BiSbV2O8 (P2), +3% biaxial strain in the (100) plane | r2SCAN | volume: 17 Å³/atom
TiAuAl (F-43m) | PBEsol | theoretical band gap: 0.7 eV
Si3C (C2/m) | PBEsol | lattice constant a: 12.74 Å | lattice constant b: 3.334 Å | lattice constant c: 6.086 Å | density: 2.739 g/cm³ | mean distance to the nearest neighbour: 1.961 Å | β of the conventional cell: 115.4 °
MgTiZnGa (Pmmm) | r2SCAN | energy of formation: -0.3 eV/atom
WRu3Al2 (P4/mmm), +2% biaxial strain in the (100) plane, other dimensions held | PBEsol+DMFT | largest lasting moment of a d shell in the paramagnet: 0.066 μB | largest instantaneous moment of a d shell: 1.492 μB | mass enhancement of the quasiparticles: 1.095
Mn2CSb (P63/mmc), on the lattice of Nb2CSb | mBEEF | density of states within about 0.2 eV of the Fermi level: 0.696 states/eV per atom | spin polarisation near the Fermi level: -4.82 % | largest spin moment on one atom: 3.568 μB
Ca2SiTe4 (I-42m) | GAM (remark: doubtful: the cell is unstable against strain in DFT) | bulk modulus: 15 GPa
LiAgIn2S4 (I-4) | PBEsol (remark: doubtful) | mean electronic relative permittivity: 6.358 | long-wavelength refractive index (mean over directions): 2.522
LaAgMo2O8 (I-4) | RS-DDH+SOC | theoretical smallest direct gap: 4.470 eV
NbCuZn2 (Cmmm) | HSE06 | volume: 15 Å³/atom
V2Ni2PtPd (Pmm2), -0.5% biaxial strain in the (100) plane | r2SCAN | lattice constant a: 2.678 Å | lattice constant b: 3.569 Å | lattice constant c: 7.960 Å | density: 11.36 g/cm³ | mean distance to the nearest neighbour: 2.560 Å | shortest distance from Pd to its first shell of neighbours: 2.591 Å
AuCuSn (Imm2) | HISS+SOC | volume: 19 Å³/atom
MgZn2SSe2 (Immm) | r2SCAN | energy of formation: -0.9 eV/atom
Hf2S (P-3m1) | optB88-vdW | energy of formation: -1.1 eV/atom
Al3PAsSb (Cm), +2.25% shear strain between [010] and [001] | PET-OMat-S+D3(BJ) (machine-learned potential) | energy relative to the unstrained cell: 1.448 meV/atom | shear stress: 0.861 GPa
GaAl4Sb3As2 (R3m) | PBEsol | volume: 27 Å³/atom
Zr2RuSi2 (Immm), -1% uniaxial strain along [001] | PET-OMat-S (machine-learned potential) | energy relative to the unstrained cell: 1.373 meV/atom | uniaxial stress, positive in tension: -2.571 GPa
Ti4SiGe3Te4 (I-42m) | vdW-DF3-opt2 (remark: doubtful: it relaxed to a cell whose proportions differ from the given one's by over 8%) | energy of formation: -0.6 eV/atom
Na2InSbBr6 (R3) | PBEsol | elastic Debye temperature: 118.9 K
TaWCN (Pmm2) | LDA | energy of formation: -0.9 eV/atom
Pt2Cu2AsPS4 (Cm), at 12 GPa | vdW-DF-cx | density of states within about 0.2 eV of the Fermi level: 0.056 states/eV per atom
Pb4Se2STe (Pm) | r2SCAN (remark: doubtful: it relaxed to a cell whose proportions differ from the given one's by over 8%) | energy of formation: -0.5 eV/atom
Pd3InC (Pm-3m) | vdW-DF3-opt2 | volume: 15 Å³/atom
Ge2N2O (Cmc21), -1% uniaxial strain along [010] | PBEsol | lowest optical phonon at the zone centre (negative if imaginary): 135.9 cm⁻¹ | mean electronic relative permittivity: 4.167 | long-wavelength refractive index (mean over directions): 2.041; vs expt.: Ge2N2O (phase not stated): refractive index = 1.8 (film, GeO2 layer nitrided by long ammonia anneal)